Computed values

According to r²SCAN+U+rVV10, C3H9Cl3MnN2O2 (100) (Pca21) (top layer H, then H, from the bulk band edges) has an electron affinity of 1.59 eV.
According to HSE06, the (001) surface of chalcopyrite CuInS2 (I-42d) (ending in half a plane of CuIn over 2 S, from the bulk band edges) has an electron affinity of 3.68 eV. Experimentally, CuInS2 (chalcopyrite, I-42d) has an electron affinity of 4.04 eV.
According to r²SCAN+rVV10, the (010) surface of In4AsP3 (Amm2) (ending in In2AsP over In2P2, from the bulk band edges) has an electron affinity of 4.52 eV.
According to HSE06, Be2 Ge1 P4 Sn1 (110) (I-4) (top layer P, then BeSn, from the bulk band edges) has an electron affinity of 3.94 eV.
At the HSE06 level, Ca1 O11 P4 (10-1) (P21/c) (top layer a half-occupied layer of O, then a half-occupied layer of O and PO, from the bulk band edges) shows an electron affinity of 2.40 eV.
According to HSE06, the (010) surface of Cs2Te2 (Pbam) (ending in Cs over Te, from the bulk band edges) has an electron affinity of 1.40 eV.
According to r2SCAN, the (11-1) surface of celsian (barium aluminum silicate) (top layer AlSi, then 2 O, from the bulk band edges) has an electron affinity of 1.21 eV.
According to HSE06, the (101) surface of YAgTe2 (P-421m) (ending in Te over AgTe, from the bulk band edges) has an electron affinity of 3.99 eV.
According to r2SCAN, Ba2 O2 Se1 Te1 Zn2 (10-10) (P3m1) (top layer a half-occupied layer of Zn2O2, then BaTe, from the bulk band edges) has an electron affinity of 2.83 eV.
At the r²SCAN+U level, O3-sodium chromium oxide (10-14) (top layer O, then NaCr, from the bulk band edges) shows an electron affinity of 0.86 eV.
At the r2SCAN level, the (10-10) surface of BeSe (P63/mmc) (ending in Se over 2 Be, from the bulk band edges) shows an electron affinity of 4.99 eV.
According to r²SCAN+rVV10, ordered In0.5Ga0.5Br2 (010) (P2/c) (top layer In, then 2 Br and 4 Br, from the bulk band edges) has an electron affinity of 2.92 eV.
At the r2SCAN level, Ba1 Cl1 O2 Sb1 (110) (Cmcm) (top layer Ba, then Cl, from the bulk band edges) shows an electron affinity of 0.56 eV.
According to HSE06, Be1 Mg1 P4 Si2 (110) (I-4) (top layer MgSiP2, then P, from the bulk band edges) has an electron affinity of 3.62 eV.
According to HSE06, Al2 Se4 Te1 (110) (I4/m) (top layer a half-occupied layer of Te, then Se, from the bulk band edges) has an electron affinity of 3.46 eV.
At the HSE06 level, La2 O2 S3 Sn1 (011) (Pnma) (top layer La, then S, from the bulk band edges) shows an electron affinity of 2.70 eV.
At the HSE06 level, Cu1 La1 Mn1 Se3 (100) (P21/m) (top layer Se, then Mn, Se and La, from the bulk band edges) shows an electron affinity of 4.49 eV.
At the r2SCAN level, Mg3 Nb6 O11 (0001) (P-3m1) (top layer Mg, then 3 O, from the bulk band edges) shows an electron affinity of 2.97 eV.
At the r2SCAN level, H7 Mg3 Re1 (10-10) (P63/mmc) (top layer Mg2H3, then 4 H, from the bulk band edges) shows an electron affinity of 1.30 eV.
At the r²SCAN+U level, Ca2 Co1 O6 Sb1 (001) (P21/c) (top layer 2 O, then CoSb, from the bulk band edges) shows an electron affinity of 4.93 eV.
At the HSE06 level, Ge1 O5 Sc1 Y1 (11-2) (C2/c) (top layer O, then O and O, from the bulk band edges) shows an electron affinity of 2.19 eV.
At the HSE06 level, C6H8KN5O2 (100) (C2/c) (top layer H, then H and H, from the bulk band edges) shows an electron affinity of 1.58 eV.
At the r2SCAN level, F6 Rh1 Zn1 (0001) (R-3) (top layer Zn, then 3 F, from the bulk band edges) shows an electron affinity of 8.17 eV.
According to r²SCAN+rVV10, Hg2 Mg1 Se3 (010) (Imm2) (top layer HgSe, then MgSe, from the bulk band edges) has an electron affinity of 5.58 eV.
At the HSE06 level, Cd1 Ge2 Mg1 P4 (110) (I-4) (top layer P, then MgGe, from the bulk band edges) shows an electron affinity of 3.46 eV.
At the HSE06 level, C34H18O20Sr5 (001) (P-1) (top layer 2 H, then a half-occupied layer of H, 2 C and 2 C, from the bulk band edges) shows an electron affinity of 1.58 eV.
At the HSE06 level, the (0001) surface of HfS2 (P63/mmc) (ending in S over Hf, from the bulk band edges) shows an electron affinity of 5.09 eV.
According to HSE06, orthorhombic strontium metaplumbate (100) (top layer 2 O, then SrO, from the bulk band edges) has an electron affinity of 5.77 eV.
According to HSE06, the (111) surface of HfOS (hafnium oxysulfide) (P213) (top layer 3 O, then Hf, from the bulk band edges) has an electron affinity of 2.93 eV.
At the HSE06 level, the (01-12) surface of Cs2NaAl3F12 (R-3m) (ending in half a plane of F over Cs, from the bulk band edges) shows an electron affinity of 0.40 eV.
At the r²SCAN+rVV10 level, Ho1 Rb1 Se2 (0001) (R-3m) (top layer a half-occupied layer of Rb, then Se, from the bulk band edges) (remark: The ionisation energy lies outside the usual range, so it may be wrong; 4f levels left out) shows an electron affinity of -0.55 eV.
At the r2SCAN level, Nd3 O7 Ta1 (001) (C2221) (top layer Nd2O3, then O, from the bulk band edges) (remark: 4f levels left out) shows an electron affinity of 0.36 eV.